First-principles data

We ran r2SCAN ΔSCF on r2SCAN+rVV10 geometries on a surface Zr atom (bonded to 6 O, and to O of the adsorbate; 1.3 Å below the adsorbate-free surface's top heavy atom; one of 2 alike) beside reacted acetylacetone (enol) (split into C5H7O2 (on Zr) and H (on O)) on clean m-ZrO₂(-111) (surface coverage 0.75 nm⁻²) (remark: its lab check passed, but had no case like this; other products may be lower; less sure for a transition metal in a compound) and found that its Zr 3d5/2 BE shift from the substrate signal is 0.09 eV, its initial-state component of the Zr 3d5/2 binding energy shift with respect to the substrate line is 0.04 eV and its final-state contribution to the Zr 3d5/2 core-level shift relative to the substrate peak is 0.05 eV.

When a Ga atom (bonded to 4 O; 3.65 Å from the defect) at an O vacancy holding one H (charge -1; as H on metal; the missing O was bonded to 2 In and 1 Ga; nearest metals In at 1.9 Å, In at 2.5 Å, Ga at 3.1 Å, Ga at 3.7 Å and Ga at 3.8 Å) in amorphous InGaZnO₄ is calculated with r2SCAN (remark: not checked against measurements; a learned potential made the glass; it may ionize in a larger cell; metals trap two of the electrons, and in HSE06 such forms are almost never as stable as charge +1; without the cell's charged background, about 0.2 eV higher per unit of positive charge; with the core hole its sign may differ), the initial-state Ga 1s core-level shift (CLS) from the mean Ga binding energy in the defect-free film is -0.43 eV and the initial-state Ga 1s core-level shift (CLS) from the same atom's binding energy in the pristine structure is 0.04 eV.

We ran r2SCAN on zinc on the nitrogen site (Zn_N) in TiN in Fm-3m, cubic (chemical potentials bounded by the elemental phases or spontaneous vacancy formation, competing compounds not considered) (remark: not checked against measurements) and found that its defect formation energy of dissolved Zn, Ti-rich chemical potentials, bulk Zn reference is 4.41 eV and its defect formation energy of dissolved Zn, N-rich chemical potentials, bulk Zn reference is 6.63 eV.

We ran r2SCAN ΔSCF on r2SCAN+rVV10 geometries on an O atom (bonded to C and Ti, and to Al of the surface; one of 3 alike) of intact adsorbed Ti(OiPr)4 on bare alpha-Al₂O₃ (0001) (surface coverage 0.73 nm⁻²) (remark: not checked against measurements) and found that its core-level O 1s binding-energy shift (relative to O bonded to C and Ti in gaseous Ti(OiPr)4) is 0.57 eV, its initial-state part of the O 1s shift (relative to O bonded to C and Ti in gaseous Ti(OiPr)4) is 1.25 eV and its final-state (screening) part of the O 1s shift (relative to O bonded to C and Ti in gaseous Ti(OiPr)4) is -0.68 eV.

We ran optB88-vdW//rev-vdW-DF2 on the elementary step Rh(acac)2* + O* → Rh(CH₃C(O)CHC(CH₂)O)(acac)* + OH* over Rh(211) (acac: acetylacetonate) (remark: this method puts whole depositions too far uphill) and found that its ΔEr (each adsorbed species calculated separately) is -0.49 eV.

When an O atom (bonded to 2 In and 2 Ga; 2.83 Å from the defect) at an O vacancy holding two H (charge 0; as two H on metals; the missing O was bonded to 1 In, 1 Ga and 2 Zn; nearest metals Zn at 2.0 Å, Zn at 2.0 Å, Ga at 2.5 Å, In at 2.8 Å and Zn at 3.1 Å) in amorphous 2:1:2 indium-gallium-zinc oxide is calculated with r2SCAN (remark: not checked against measurements; a learned potential made the glass; includes a lasting rearrangement of the glass; with the core hole its sign may differ), the initial-state O 1s core-level shift (CLS) from the mean O binding energy in the defect-free film is 0.29 eV and the initial-state O 1s core-level shift (CLS) from the same atom's binding energy in the pristine structure is 0.20 eV.

When Al on Hf's site next to a vacancy of O in monoclinic HfO2 in P21/c (charge +2, spin 1/2, on the O site with 3 Hf at a mean 2.08 Å, about C1 symmetry, nucleus: Hf with 7 O at 2.03 to 2.25 Å, 4.69 Å from the atom with the most spin) is calculated with HSE06 (remark: the isotropic part lacks core polarization), the ¹⁷⁷Hf Fermi contact hyperfine interaction is 3.28 MHz and the ¹⁷⁷Hf anisotropic hyperfine parameter b (A∥ = a + 2b) is 0.99 MHz.

When an interstitial boron atom (Bᵢ) in hcp Co in P6₃/mmc, hexagonal (most stable configuration on the diffusion path) is calculated with RPBE (remark: this method missed its lab check), the P_min, lowest principal value of the elastic dipole tensor Pij (P > 0 for expansion) is 9.9 eV, the P2, elastic dipole tensor eigenvalue with P1 ≤ P2 ≤ P3 (positive for expansion) is 9.9 eV and the largest principal value of the elastic dipole tensor (positive for lattice expansion) is 10.5 eV.

When a vacancy of Mg next to a vacancy of Mg in MgO in Fm-3m (in its lowest form at each charge) is calculated with HSE06 (remark: the pair may not be bound; the supercell may bias an open shell's anisotropy; not checked against measurements), the lowest principal value of the defect elastic dipole, q = -3, Fermi energy at the valence-band maximum (expansion positive) is 9.1 eV, the second-largest principal value of the elastic dipole tensor Pij at q = -3 with the Fermi level at the valence band edge (positive sign for expansion) is 12.0 eV and the highest elastic dipole principal value for the defect with charge -3, Fermi level at the top of the valence band (expansion positive) is 13.3 eV.

We ran transition-state theory on CCSD(T)//PBE0-D3(BJ) on the gas-phase reaction MoF4 + H2 → MoHF3 + HF (remark: not checked against measurements; oxidative addition wasn't searched) and found that its log10 of the pseudo-first-order rate coefficient (s⁻¹) at 200 °C under 100 Pa of the co-reactant is -9.5, its log10 of the pseudo-first-order rate coefficient (s⁻¹) at 300 °C under 100 Pa of the co-reactant is -7.1 and its log10 of the pseudo-first-order rate coefficient (s⁻¹) at 400 °C under 100 Pa of the co-reactant is -5.3.

We ran r2SCAN on a freestanding 1.26-nm-diameter nanowire oriented along the [110] direction of WSi₂ in I4/mmm, tetragonal (W₁₄Si₂₈ per period, 42 atoms in total) (remark: this method missed its lab check on elements' work functions; magnetic here, unlike the bulk, perhaps spuriously) and found that its work function is 4.43 eV.

We ran B3LYP-D4/C-PCM on the fifth transition state in the aqueous cleavage of the Si-N bond of Si(NH2)3-N(SiH3)2 (a cluster model of silicon nitride) by water (helped by NH3) (3 further explicit waters, etchant at 1 mol/L, associative path; at this point: Si-N breaks) and found that its r(Si–N_leaving) is 2.344 Å and its absolute value of the imaginary frequency is 136 1/cm.